Simulation summary

r2SCAN+rVV10 run on rhodium gallium phosphide (RhGa3P2) (Cm) finished: density ρ = 5.74 g/cm3, energy above the lowest-energy combination of other phases = 49 meV per atom, E_coh per atom = 4.21 eV atom⁻¹, DOS at the Fermi level = 0.11 per eV per atom
r2SCAN meta-GGA run on vanadium iron gallium silicide (V4Fe8Ga3Si) (Pm-3m), (1 1 1) face finished: surface energy per unit area = 2.46 J m-2
r2SCAN+rVV10 run on ZrYAsS5 (P21) finished: formation enthalpy = -1.44 eV atom⁻¹
r2SCAN meta-GGA run on Be5Te3Se2 (I-4m2) finished: bulk modulus B = 66 GPa
r2SCAN meta-GGA run on strontium hafnium oxide (SrHf2O5) (Fddd) finished: calculated energy gap = 4.50 eV
r2SCAN meta-GGA run on zirconium platinum silicide (Zr4PtSi4) (C2/m) finished: density ρ = 7.12 g/cm3, energy above the lowest-energy combination of other phases = 32 meV per atom, E_coh per atom = 6.27 eV atom⁻¹, DOS at the Fermi level = 0.36 per eV per atom
r2SCAN+rVV10 run on CuSbSe2 (Pm) finished: formation enthalpy = -0.17 eV atom⁻¹; vs measured: CuSbSe2 (Pnma): formation enthalpy -98.5 kJ/mol (298 K, EMF)
r2SCAN meta-GGA run on Zr2CN4 (P-3m1), (10-11) face finished: ionisation energy = 5.61 eV